Crystal, Symmetry, Case, Functional, Electron effective mass [m_0]
monoclinic ZnAl2ZrN4, Pm, -, rev-vdW-DF2, 0.36
monoclinic C10H10Br4N2Pt, C2/m, +4.5% shear strain between [001] and [010], rVV10, 2.81